compound, symmetry, system, theory, result, observed
Hf₂VN₃, #71, spins ferromagnetic, PBEsol, lattice constant a 3.113 Å; lattice constant b 4.416 Å; lattice constant c 9.271 Å; density 11.72 g/cm³; mean distance to the nearest neighbour 2.172 Å, -
rhombohedral YOF, R-3m, -, PBEsol, lattice constant a 3.773 Å; lattice constant c 18.81 Å; density 5.322 g/cm³; mean distance to the nearest neighbour 2.304 Å, "a = 3.826, c = 18.966 Å (β, rhombohedral), density 5.23 g/cm³ (rhombohedral, powder, X-ray density, X-ray diffraction)"
WCo₂Ni₂Si₇, #160, -, PBEsol, lattice constant a 3.774 Å; lattice constant c 38.25 Å; density 6.502 g/cm³; mean distance to the nearest neighbour 2.311 Å; shortest distance from W to its first shell of neighbours 2.332 Å; longest distance from W to its first shell of neighbours 2.737 Å, -
ordered CdSe₀.₅Te₀.₅, #160, -, PBE, lattice constant a 4.538 Å; lattice constant c 22.23 Å; density 5.421 g/cm³; mean distance to the nearest neighbour 2.732 Å; shortest distance from Cd to another atom 2.681 Å, -